Computed values

formula  symmetry  theory  mean atomic volume [Å³/atom]
L10 PdAu  P4/mmm  EAM (force field)  16
ordered Ga$_{0.5}$Al$_{0.5}$As$_{0.5}$Sb$_{0.5}$  #25  r2SCAN  26